Ti2Ru4PtAl3 [R3m], (11-20) surface, 6.4 Å film by r2SCAN+SOC → N(E) within ~0.2 eV of EF 0.595 states/eV per atom
Sc8C2O [C2/m], (110) surface, 11.2 Å film by r2SCAN → N(E) within ~0.2 eV of EF 1.139 states/eV per atom
Ba3O [Cmme], (110) surface, 6.0 Å film by PBEsol+D3(BJ) → work function 2.19 eV
monoclinic Cd₂Hg₃Zn₂Te₇ [Cm], Se substituting for Te (Se_Te) (site 3 of 7), substituted fraction x = 1/21 by revPBE0 → calculated largest spacing between adjacent energy levels near the Fermi level 1.181 eV, calculated energy separation between the highest filled and lowest empty states 1.181 eV